crystal & symmetry & system & functional & remark & result & measured \\
\hline
A15 V3Ir & - & [001]–[110] shear strain: +0.75% & r2SCAN & - & theoretical VBM–CBM gap 0.0 eV & unstrained V3Ir (A15, Pm-3n): band gap = 0 eV (a metal, no gap) \\
Ti6Al2C & P4/mmm & using the Ti6Ga2C cell parameters & optPBE-vdW & - & density of states within about 0.2 eV of the Fermi energy 1.002 states/eV per atom & - \\
ordered Ta0.25Nb0.75C & Pm-3m & - & SevenNet-0 (machine-learned potential) & - & mean atomic volume 11 Å³ per atom & - \\
BaAg2SiS3Se & P1 & - & PBEsol0 & - & theoretical VBM–CBM gap 2.4 eV & - \\
AuInSb2 & P4/mmm & - & LDA & - & density of states within about 0.2 eV of the Fermi energy 0.467 states/eV per atom & - \\
FrCs3Br4Cl4 & Amm2 & - & PBEsol & - & mean atomic volume 40 Å³ per atom & - \\
Ti6N & P-31m & - & MS0 & - & mean atomic volume 15 Å³ per atom & - \\
wurtz-stannite Cu2CdSiS4 & - & - & PBEsol+D3(BJ) & - & theoretical VBM–CBM gap 0.9 eV & band gap = 2.45 eV (wurtz-stannite, 300 K, indirect) \\
GaBAsSb & Pmm2 & - & r2SCAN & - & density of states within about 0.2 eV of the Fermi energy 0.029 states/eV per atom; polycrystalline shear modulus in the Voigt-Reuss-Hill approximation 57.88 GPa; isotropic Young's modulus in the Voigt–Reuss–Hill (VRH) scheme 140.6 GPa; Poisson's ratio from the Hill-averaged bulk and shear moduli 0.214; empirically estimated Vickers hardness 8.740 GPa; polycrystalline longitudinal elastic wave velocity vl 5.332 km s⁻¹ & - \\
Ga5NP4 & Imm2 & - & LDA & doubtful: the gap is so narrow that the bands may be inverted & directionally averaged hole effective mass (harmonic mean) 0.330 m_0 & - \\
TaW2Ga & P4/mmm & - & MS-PBEl & - & density of states within about 0.2 eV of the Fermi energy 0.684 states/eV per atom; mean Fermi speed 3.662 10⁵ m/s & - \\
L12 Fe3Pt & Pm-3m & +1.5% biaxial strain in the (111) plane & MEAM (force field) & - & strain energy Es 5.779 meV/atom; average in-plane stress (σxx + σyy)/2 (tensile > 0) 4.712 GPa & - \\